ZrTiCu2 (Cm, no. 8) (+1% strain applied along the [001] axis) was studied in DFT (PBEsol), where its unit-cell parameter a equals 8.820 Å, its b lattice parameter equals 6.413 Å, its lattice constant c equals 7.385 Å, its theoretical density equals 7.256 g/cm3, its nearest-neighbor distance averaged over all atoms equals 2.638 Å and its minimum first-shell distance around Ti equals 2.614 Å.